Calculations on Al2WMo [Fm-3m] with HSE06 yield a volume of 15 Å³/atom.